Simulation summary

crystal, system, method, remark, breaking Ti-Cl bond distance at the TS [Å], magnitude of the TS imaginary frequency with the slab atoms held fixed [cm⁻¹], Bader charge on the adsorbate in the transition state (net) [e], ZPE correction to the forward barrier [eV]
"Ti(CH3)Cl3(ads) → Ti(CH3)Cl2(ads) + Cl(ads) on Al3Ti(110) (Al termination, Ti precoverage 17.9 nm⁻²)", 1.4 nm² cell, rev-vdW-DF2, the surface itself rearranges; the program warned about an electronic state, 3.07, 57, -2.17, -0.01